We ran DFT-HSE06 on YAg2Zn2 [I4/mmm] (-1.2% biaxial strain in the (110) plane) (remark: without LO-TO splitting) and found that its highest zone-center phonon frequency is 232 cm⁻¹. We ran PET-OMAD-S (machine-learned potential) on Pt3Zn [I4/mmm] and found that its lowest optical phonon at the zone centre (negative if imaginary) is 88.22 cm⁻¹. We ran DFT-r2SCAN on HfSn2S5Se [Cm] (remark: doubtful) and found that its mean electronic relative permittivity is 7.444 and its long-wavelength refractive index (mean over directions) is 2.728. We ran PET-OMat-S (machine-learned potential) on AgCuLa$_{2}$ [No. 160] and found that its formation energy is -0.06 eV per atom. When Pd$_{2}$P$_{4}$S$_{5}$O$_{7}$ [No. 1] is calculated with DFT-r2SCAN, the hole mass (harmonic mean over directions) is 2.732 m_e and the highest zone-centre vibration of the computed cell is 1186 cm⁻¹. We ran evGW0@r²SCAN on vanadyl arsenate [No. 129] (in the VPO$_{5}$ lattice) and found that its theoretical band gap is 4.53 eV. We ran optB88-vdW on Sr$_{3}$GeN$_{3}$ [No. 148] and found that its theoretical band gap is 0.37 eV. We ran MACE-MPA-0 (machine-learned potential) on antiperovskite AgMn$_{3}$N [No. 221] (remark: not the ground state) and found that its formation energy is -0.12 eV per atom. When Zn$_{4}$SSe$_{2}$Te [No. 121] (ε = -3% along [001], all other strain components zero) is calculated with DFT-HSE06, the theoretical band gap is 2.41 eV. When NiPtMn$_{4}$ [No. 65] is calculated with PBEsol+SOC (remark: doubtful: the run may have ended in a false, metastable or unconverged electronic or spin state), the density of states within about 0.2 eV of the Fermi level is 1.492 states/eV per atom, the largest spin moment on one atom is 0.748 μB and the largest orbital moment on one atom, in size is 0.013 μB. We ran DFT-r2SCAN on Fe7Al2 [P-3m1] (at 3 GPa) and found that its change in volume is -1.836 %. In the lab, HfO2 (phase not stated) shows a band gap of 6.0 eV (gate dielectric). We ran DD-RSH-CAM+SOC on HfO2 [Pmn21] and found that its theoretical band gap is 6.62 eV.